DFT results

Cu2Ni2O3 (space group Fddd); PBE+U; lattice constant a: 8.307 angstrom; lattice parameter b: 8.495 angstrom; cell parameter along the c axis: 10.06 angstrom
MnIO$_{4}$ (space group Pnma, No. 62); PBE+U; lattice constant a: 11.07 angstrom; lattice parameter b: 6.147 angstrom; cell parameter along the c axis: 4.896 angstrom
AlCuCl$_{4}$ (space group P2/m, No. 10), +2.4% strain applied along the [100] axis; PBE+D3(BJ); lattice constant a: 5.889 angstrom; lattice parameter b: 3.456 angstrom; cell parameter along the c axis: 6.238 angstrom; volumetric mass density: 3.042 g/cm³; mean distance to the closest neighbouring atom: 2.348 angstrom; shortest Cu–neighbor distance in the first coordination shell: 2.458 angstrom
AuEuAs$_{2}$ (space group Cmce, No. 64); PBE+U; lattice constant a: 6.080 angstrom; lattice parameter b: 5.985 angstrom; cell parameter along the c axis: 20.33 angstrom
PtCoFe (space group Imm2, No. 44), +2% strain applied along the [010] axis; PBEsol; lattice constant a: 2.616 angstrom; lattice parameter b: 3.639 angstrom; cell parameter along the c axis: 7.863 angstrom; volumetric mass density: 13.74 g/cm³; mean distance to the closest neighbouring atom: 2.566 angstrom; shortest Pt–neighbor distance in the first coordination shell: 2.578 angstrom
hcp Y; PBEsol; lattice constant a: 3.597 angstrom; cell parameter along the c axis: 5.561 angstrom; volumetric mass density: 4.739 g/cm³; mean distance to the closest neighbouring atom: 3.470 angstrom [measured: a = 3.645, c = 5.731 Å (α, hcp, 298 K), density 4.5 g/cm³ (hexagonal)]
TiReS4 (space group P-6m2), at 6 GPa; r2SCAN+rVV10; lattice constant a: 3.227 angstrom; cell parameter along the c axis: 11.24 angstrom; volumetric mass density: 5.932 g/cm³; mean distance to the closest neighbouring atom: 2.386 angstrom; Ti-site bond length averaged over the 6 nearest neighbours: 2.395 angstrom
ordered Mg$_{0.25}$Zn$_{0.75}$O (space group P3m1, No. 156), (0001) in-plane biaxial strain of -1%; PBE; lattice constant a: 3.260 angstrom; cell parameter along the c axis: 10.62 angstrom; volumetric mass density: 4.833 g/cm³; mean distance to the closest neighbouring atom: 1.991 angstrom; shortest Mg–neighbor distance in the first coordination shell: 1.975 angstrom; maximum distance from Mg to its first-shell neighbors: 1.994 angstrom